1. BP in F-43m, 90° Shockley partial, Burgers vector 1/6⟨112⟩, line along ⟨110⟩, glide plane (111), core structure: glide set, with the double-period reconstruction, dipole array with cores 16 Å apart: r²SCAN (remark: not checked against measurements) shortest B–P bond at the P dislocation core 1.91 Å, d_max(B–P) at the P core 2.12 Å, d(P-P) at the P core 2.30 Å